PBEsol ΔSCF on r²SCAN+rVV10 geometries predicts that a Sn atom (in C6H18N3Sn; bonded to 3 N, and to Ta of the surface) of reacted Sn(NMe2)4 (split into C6H18N3Sn (on Ta) and C2H6N (on Ta)) on clean, distorted cubic TaN(100) surface (adsorption density 0.65 nm⁻²) (remark: its lab check passed, but had no case like this; the thin slab distorts; the surface is metastable, as it has a lower form; the slab is probably too thin, so it may be 0.4 eV off; its calibration, in a metal, may not carry over; other products may be lower) has a Sn 3d5/2 core-level binding energy (CLBE, Fermi-level reference, aligned to one measured peak) of 486.30 eV.